Computed values

Mo6VW5 (Immm) by r2SCAN -> interband ε2 (3 eV) 24, interband ε2 (5 eV) 25
BNiTa (Cmcm) by r2SCAN -> interband ε2 (0.5 eV) 32, interband ε2 (0.75 eV) 32, interband ε2 (1 eV) 30, interband ε2 (1.25 eV) 31, interband ε2 (1.5 eV) 29, interband ε2 (2 eV) 23
AgAs4Cu3La2 (P-4m2) by r2SCAN -> interband ε2 (0.5 eV) 23, interband ε2 (0.75 eV) 13, interband ε2 (1 eV) 14, interband ε2 (1.25 eV) 14, interband ε2 (1.5 eV) 15, interband ε2 (2 eV) 21
NaNi4P3 (P4/mmm) by r2SCAN -> interband ε2 (0.5 eV) 55, interband ε2 (0.75 eV) 29, interband ε2 (1 eV) 30, interband ε2 (1.25 eV) 23, interband ε2 (1.5 eV) 16, interband ε2 (2 eV) 8.0
C3S2TeY6 (C2/m) by r2SCAN -> interband ε2 (0.5 eV) 2.5, interband ε2 (0.75 eV) 6.0, interband ε2 (1 eV) 6.6, interband ε2 (1.25 eV) 6.5, interband ε2 (1.5 eV) 6.5, interband ε2 (2 eV) 7.8
Ir2La2Mg (C2/c) by r2SCAN -> interband ε2 (3 eV) 17, interband ε2 (5 eV) 8.4
CaAg10Al2 (Fmmm) by r2SCAN -> interband ε2 (3 eV) 4.0, interband ε2 (5 eV) 4.1
Ga4Pd3SnSr2 (P-4m2) by r2SCAN -> interband ε2 (3 eV) 7.3, interband ε2 (5 eV) 5.5
CeRh2Si (Cmcm) by r2SCAN -> interband ε2 (3 eV) 16, interband ε2 (5 eV) 7.3
As2SeY3 (P-3m1) by r2SCAN -> interband ε2 (3 eV) 8.2, interband ε2 (5 eV) 9.0
BaIn3Sn (Imm2) by r2SCAN -> interband ε2 (0.5 eV) 46, interband ε2 (0.75 eV) 30, interband ε2 (1 eV) 25, interband ε2 (1.25 eV) 25, interband ε2 (1.5 eV) 25, interband ε2 (2 eV) 27
Cu6GaAl (Pmm2) by r2SCAN -> interband ε2 (3 eV) 12, interband ε2 (5 eV) 7.2
Zr5Ge2Te2 (Cmce) by r2SCAN -> interband ε2 (3 eV) 11, interband ε2 (5 eV) 10
La6S3SbSe2 (C2/m) by r2SCAN+rVV10 -> interband ε2 (3 eV) 4.5, interband ε2 (5 eV) 6.3
BiInSn2Te4 (I-4m2) by r2SCAN+rVV10 -> interband ε2 (3 eV) 13, interband ε2 (5 eV) 2.6
NiPt2Zn4 (R-3m) by r2SCAN -> interband ε2 (0.5 eV) 92, interband ε2 (0.75 eV) 50, interband ε2 (1 eV) 28, interband ε2 (1.25 eV) 19, interband ε2 (1.5 eV) 24, interband ε2 (2 eV) 13
ordered Ta0.5Nb0.5Zn (P4/mmm) by r2SCAN -> interband ε2 (0.5 eV) 40, interband ε2 (0.75 eV) 30, interband ε2 (1 eV) 22, interband ε2 (1.25 eV) 20, interband ε2 (1.5 eV) 18, interband ε2 (2 eV) 16
AgPd3Pt2 (P4/mmm) by r2SCAN -> interband ε2 (3 eV) 11, interband ε2 (5 eV) 4.4
CaPdAl3 (Pnma) by r2SCAN -> interband ε2 (3 eV) 13, interband ε2 (5 eV) 5.7
Cu3Y2 (Cmcm) by r2SCAN -> interband ε2 (3 eV) 8.1, interband ε2 (5 eV) 4.9
Cu4Hf2Ni3 (C2/m) by r2SCAN -> interband ε2 (0.5 eV) 105, interband ε2 (0.75 eV) 85, interband ε2 (1 eV) 60, interband ε2 (1.25 eV) 42, interband ε2 (1.5 eV) 32, interband ε2 (2 eV) 19
Ba2Ge3 (Cmcm) by r2SCAN -> interband ε2 (0.5 eV) 30, interband ε2 (0.75 eV) 31, interband ε2 (1 eV) 24, interband ε2 (1.25 eV) 16, interband ε2 (1.5 eV) 10, interband ε2 (2 eV) 10
AsO6PdSr (P312) by r2SCAN -> interband ε2 (0.5 eV) 7.6, interband ε2 (0.75 eV) 7.6, interband ε2 (1 eV) 4.2, interband ε2 (1.25 eV) 3.5, interband ε2 (1.5 eV) 1.7, interband ε2 (2 eV) 0.54
AuIrMg2 (P4/mmm) by r2SCAN -> interband ε2 (3 eV) 14, interband ε2 (5 eV) 4.0
Se6Sr5Y (C2/m) by r2SCAN+rVV10 -> interband ε2 (3 eV) 0.09, interband ε2 (5 eV) 5.3
SrCoNi2 (R-3m) by r2SCAN -> interband ε2 (0.5 eV) 23, interband ε2 (0.75 eV) 19, interband ε2 (1 eV) 25, interband ε2 (1.25 eV) 23, interband ε2 (1.5 eV) 16, interband ε2 (2 eV) 13
CuAuBi (P-3m1) by r2SCAN+rVV10 -> interband ε2 (3 eV) 10, interband ε2 (5 eV) 4.5
BaNiGa (C2/m) by r2SCAN+rVV10 -> interband ε2 (0.5 eV) 53, interband ε2 (0.75 eV) 45, interband ε2 (1 eV) 36, interband ε2 (1.25 eV) 21, interband ε2 (1.5 eV) 17, interband ε2 (2 eV) 12
Au5In2Pd5 (C2/m) by r2SCAN -> interband ε2 (0.5 eV) 54, interband ε2 (0.75 eV) 41, interband ε2 (1 eV) 34, interband ε2 (1.25 eV) 23, interband ε2 (1.5 eV) 18, interband ε2 (2 eV) 14
Ag3S4Si (I-42m) by r2SCAN -> interband ε2 (3 eV) 0.80, interband ε2 (5 eV) 6.0
Fe6Si5Ti (Immm) by r2SCAN -> interband ε2 (0.5 eV) 18, interband ε2 (0.75 eV) 22, interband ε2 (1 eV) 17, interband ε2 (1.25 eV) 17, interband ε2 (1.5 eV) 16, interband ε2 (2 eV) 17
Ba2Ga4Ge3Mg (P-4m2) by r2SCAN -> interband ε2 (0.5 eV) 47, interband ε2 (0.75 eV) 34, interband ε2 (1 eV) 31, interband ε2 (1.25 eV) 29, interband ε2 (1.5 eV) 32, interband ε2 (2 eV) 22